Computed values

HSE06 predicts that RbKH2Br4 in I422 has a calculated band gap of 5.73 eV.
r2SCAN gives AlPd₂Mg in P4/mmm a calculated band gap of 0.00 eV.
HSE06 predicts that aluminium molybdate in Pbcn has a calculated band gap of 5.29 eV.
r2SCAN predicts that Ti₄SbAsN₂ in P-6m2 has a calculated band gap of 0.00 eV.